Calculated properties

Ag2PS4Y in C2/m | PET-OMAD-S (machine-learned potential) | ΔEf: -0.65 eV/atom
Br2InLi in P4/mmm | PET-OMAD-S (machine-learned potential) | ΔEf: -1.01 eV/atom
B2CoPt in P21/m | PBE | ΔEf: -0.10 eV/atom
Al3As2Sb in Imm2 | PBE (remark: doubtful: it includes the strain energy of another functional's geometry) | ΔEf: -0.36 eV/atom
AlGa3P4 in R3m | PBEsol | ΔEf: -0.45 eV/atom
Bi2CoNiSi2 in R3m | PBEsol (remark: doubtful: it includes the strain energy of another functional's geometry) | ΔEf: 0.12 eV/atom
GaIn2N3 in Cm | SevenNet-l3i5+D3(BJ) (machine-learned potential) | ΔEf: -0.18 eV/atom
MgO6Sn5 in P3m1 | PBE | ΔEf: -1.19 eV/atom
CoTa2 in I4/mcm | SevenNet-0 (machine-learned potential) | ΔEf: -0.28 eV/atom
NaNbO2 in R-3m | PBE | ΔEf: -2.05 eV/atom
NbO4Ta in P-421m | LDA (remark: doubtful: it includes the strain energy of another functional's geometry) | ΔEf: -2.97 eV/atom
AgCo2Sn in Pmm2 | PBEsol | ΔEf: 0.22 eV/atom